DFT results

Calculations on a single W adatom on α-cristobalite SiO2(101) with 4.9 single silanols per nm² (unreacted with the surface) with rev-vdW-DF2 (remark: the same calculation in r2SCAN+rVV10 missed its lab check; rests on an intact structure that is metastable against reacting with the surface) yield a binding energy against the free atom (positive if bound) of 0.60 eV.
With GGA-PBEsol, we obtain for a single Mo adatom on bare RuAl(110) (unreacted with the surface) (remark: the same calculation in r2SCAN+rVV10 missed its lab check) a binding energy against the free atom (positive if bound) of 5.69 eV.
Calculations on a single Ag adatom on hydroxylated α-Al2O3(0001), with 15.3 bridging OH per nm² (unreacted with the surface) with rev-vdW-DF2 (remark: the same calculation in r2SCAN+rVV10 missed its lab check) yield a binding energy against the free atom (positive if bound) of 0.47 eV.
With GGA-PBEsol, we obtain for Co_1 on bare monoclinic HfO2(-111) (unreacted with the surface) (remark: the same calculation in r2SCAN+rVV10 missed its lab check; rests on an intact structure that is metastable against reacting with the surface) a binding energy against the free atom (positive if bound) of 2.11 eV.
With RPBE, we obtain for a single Ta adatom on TiN(111) with 1 ML of O occupying the sites of the next N layer (unreacted with the surface) (remark: the same calculation in r2SCAN+rVV10 missed its lab check; an idealized termination) a binding energy against the free atom (positive if bound) of 5.28 eV.
With GGA-PBEsol, we obtain for a single Ir adatom on a free monolayer of MoS2, with one top S in 16 missing (unreacted with the surface) (remark: the same calculation in r2SCAN+rVV10 missed its lab check) a binding energy against the free atom (positive if bound) of 6.16 eV.
With GGA-PBEsol, we obtain for an isolated Ni adatom on the bare AlN(10-10) surface (unreacted with the surface) (remark: the same calculation in r2SCAN+rVV10 missed its lab check) a binding energy against the free atom (positive if bound) of 3.34 eV.
Calculations on a single Au adatom on Mo(110) (unreacted with the surface) with RPBE (remark: the same calculation in r2SCAN+rVV10 missed its lab check) yield a binding energy against the free atom (positive if bound) of 3.15 eV.
With RPBE, we obtain for a tantalum adatom on iridium (111) (unreacted with the surface) (remark: the same calculation in r2SCAN+rVV10 missed its lab check) a binding energy against the free atom (positive if bound) of 7.45 eV.
With rev-vdW-DF2, we obtain for a single Al adatom on bare Ge(100), with buckled dimers (p(2×2)) (unreacted with the surface) (remark: the same calculation in r2SCAN+rVV10 missed its lab check) a binding energy against the free atom (positive if bound) of 2.63 eV.
Calculations on a single Ag adatom on Si(111), with one CH3 on each top Si atom (unreacted with the surface) with rev-vdW-DF2 (remark: the same calculation in r2SCAN+rVV10 missed its lab check) yield a binding energy against the free atom (positive if bound) of 0.16 eV.
Calculations on a single Ag adatom on Ag(111) (unreacted with the surface) with GGA-PBEsol (remark: the same calculation in r2SCAN+rVV10 missed its lab check) yield a binding energy against the free atom (positive if bound) of 2.34 eV.
With r2SCAN+rVV10, we obtain for a single Ir adatom on bare TiC(100) (unreacted with the surface) (remark: this method missed its lab check) a binding energy against the free atom (positive if bound) of 5.07 eV.
Calculations on a single Ag adatom on Ru(0001), with a quarter layer of O in hcp hollows (2×2) (unreacted with the surface) with r2SCAN+rVV10 (remark: this method missed its lab check; the slab's magnetism may be an artefact) yield a binding energy against the free atom (positive if bound) of 2.58 eV.
Calculations on a single Ir adatom on bare CoSi2(111), ending in a Si-Co-Si trilayer (including any reaction with the surface) with RPBE (remark: the same calculation in r2SCAN+rVV10 missed its lab check; it reacts with the surface, and a lower structure may well be missing) yield a binding energy against the free atom (positive if bound) of 6.94 eV.
With rev-vdW-DF2, we obtain for a single Pt adatom on 4H-SiC(0001), with one H on each top Si atom (including any reaction with the surface) (remark: the same calculation in r2SCAN+rVV10 missed its lab check; it reacts with the surface, and a lower structure may well be missing; the program warned about an electronic state) a binding energy against the free atom (positive if bound) of 4.20 eV.
With r2SCAN+rVV10, we obtain for an isolated Co adatom on the bare ZrN(100) surface (unreacted with the surface) (remark: this method missed its lab check) a binding energy against the free atom (positive if bound) of 2.95 eV.